Calculated properties

monoclinic Cu2(SeO3)2·H2O in P21/c by r²SCAN+U => per-atom electron population of the occupied Cu(3d) states 9.2, DOS-weighted average of E − E_VBM over occupied Cu 3d states -3.18 eV, per-atom electron population of the occupied H(1s) states 0.4, DOS-weighted average of E − E_VBM over occupied H 1s states -7.48 eV, per-atom electron population of the occupied Se(4p) states 2.1, DOS-weighted average of E − E_VBM over occupied Se 4p states -4.80 eV
C5H2AgN5 in Pna21 by r²SCAN+rVV10 => per-atom electron population of the occupied Ag(4d) states 9.8, DOS-weighted average of E − E_VBM over occupied Ag 4d states -2.19 eV, per-atom electron population of the occupied C(2p) states 2.2, DOS-weighted average of E − E_VBM over occupied C 2p states -5.82 eV, per-atom electron population of the occupied N(2p) states 3.7, DOS-weighted average of E − E_VBM over occupied N 2p states -4.79 eV
triclinic Ba4Ag2Mn2O2(AsO3)(AsO4)3 in P1 by r²SCAN+U => per-atom electron population of the occupied Ag(4d) states 9.8, DOS-weighted average of E − E_VBM over occupied Ag 4d states -2.62 eV, per-atom electron population of the occupied Ba(5p) states 5.9, DOS-weighted average of E − E_VBM over occupied Ba 5p states -11.67 eV, per-atom electron population of the occupied Mn(3d) states 4.9, DOS-weighted average of E − E_VBM over occupied Mn 3d states -3.89 eV
orthorhombic Y5Al in Cmmm by r2SCAN meta-GGA => per-atom electron population of the occupied Y(4d) states 2.1, DOS-weighted average of E − EF over occupied Y 4d states -1.03 eV, per-atom electron population of the occupied Al(3p) states 2.5, DOS-weighted average of E − EF over occupied Al 3p states -1.50 eV
monoclinic GeSb3Te6 in P21/m by r²SCAN+rVV10 => per-atom electron population of the occupied Ge(4s) states 1.8, DOS-weighted average of E − EF over occupied Ge 4s states -7.14 eV, per-atom electron population of the occupied Ge(4p) states 2.2, per-atom electron population of the occupied Sb(5s) states 1.9, DOS-weighted average of E − EF over occupied Sb 5s states -8.88 eV, per-atom electron population of the occupied Sb(5p) states 2.8
orthorhombic Cu3Au2Ga in Cmmm by r2SCAN meta-GGA => per-atom electron population of the occupied Cu(3d) states 9.8, DOS-weighted average of E − EF over occupied Cu 3d states -2.99 eV, per-atom electron population of the occupied Au(5d) states 9.7, DOS-weighted average of E − EF over occupied Au 5d states -4.91 eV, per-atom electron population of the occupied Ga(4s) states 1.3, DOS-weighted average of E − EF over occupied Ga 4s states -6.99 eV
monoclinic K2NaAsO4 in P21/m by r2SCAN meta-GGA => per-atom electron population of the occupied O(2p) states 5.1, DOS-weighted average of E − E_VBM over occupied O 2p states -1.47 eV
monoclinic TlAuZrSe3 in P21/m by r²SCAN+rVV10 => per-atom electron population of the occupied Se(4p) states 4.5, DOS-weighted average of E − E_VBM over occupied Se 4p states -2.90 eV
orthorhombic Rb2KCdF5 in Immm by r2SCAN meta-GGA => per-atom electron population of the occupied F(2p) states 5.8, DOS-weighted average of E − E_VBM over occupied F 2p states -1.51 eV
rhombohedral Cs4LaAc3Se8 in R-3m by r²SCAN+rVV10 => per-atom electron population of the occupied Ac(5f) states 0.4, DOS-weighted average of E − E_VBM over occupied Ac 5f states -1.79 eV, per-atom electron population of the occupied Se(4p) states 4.8, DOS-weighted average of E − E_VBM over occupied Se 4p states -0.87 eV
DyPo in Fm-3m by r²SCAN+rVV10 => per-atom electron population of the occupied Dy(5d) states 2.3, DOS-weighted average of E − EF over occupied Dy 5d states -3.22 eV, per-atom electron population of the occupied Po(6p) states 4.4, DOS-weighted average of E − EF over occupied Po 6p states -4.57 eV
orthorhombic Er2Ni2Al in Immm by r2SCAN meta-GGA => per-atom electron population of the occupied Er(5d) states 2.2, DOS-weighted average of E − EF over occupied Er 5d states -2.34 eV, per-atom electron population of the occupied Ni(3d) states 8.9, DOS-weighted average of E − EF over occupied Ni 3d states -2.08 eV, per-atom electron population of the occupied Al(3p) states 2.5, DOS-weighted average of E − EF over occupied Al 3p states -2.63 eV
triclinic molybdenum tetrafluoride (MoF4) in P1 by r²SCAN+U+rVV10 => per-atom electron population of the occupied Mo(4d) states 3.4, DOS-weighted average of E − E_VBM over occupied Mo 4d states -4.02 eV, per-atom electron population of the occupied F(2p) states 5.5, DOS-weighted average of E − E_VBM over occupied F 2p states -4.44 eV
tetragonal CrFePt2 in I-4m2 by r2SCAN meta-GGA => per-atom electron population of the occupied Cr(3d) states 4.9, DOS-weighted average of E − EF over occupied Cr 3d states -2.30 eV, per-atom electron population of the occupied Fe(3d) states 6.4, DOS-weighted average of E − EF over occupied Fe 3d states -3.80 eV, per-atom electron population of the occupied Pt(5d) states 9.0, DOS-weighted average of E − EF over occupied Pt 5d states -3.81 eV
orthorhombic La3Rh2Cu2Si4 in Immm by r2SCAN meta-GGA => per-atom electron population of the occupied Cu(3d) states 9.7, DOS-weighted average of E − EF over occupied Cu 3d states -3.46 eV, per-atom electron population of the occupied Si(3p) states 3.0, DOS-weighted average of E − EF over occupied Si 3p states -2.85 eV
orthorhombic Sc2Ni5As3 in Cmc21 by r2SCAN meta-GGA => per-atom electron population of the occupied As(4p) states 3.9, DOS-weighted average of E − EF over occupied As 4p states -4.78 eV